Computed values

According to HSE06, the C 1s core level of Ti2AlC MAX phase (P63/mmc) has an EB referred to the Fermi level of 281.43 eV.